Simulation summary

| Compound | System | Theory | Remark | Hirshfeld spin population of Cs, N↑ − N↓ [μ_B] | net spin magnetization [μ_B] |
|---|---|---|---|---|---|
| one cesium atom on free-standing monolayer 1H-WS<sub>2</sub> with oxygen in place of one sulfur of the upper face | deposited from above, final relaxed position | r²SCAN+rVV10 | the spin state depends on the k-mesh | 0.00 | 1 |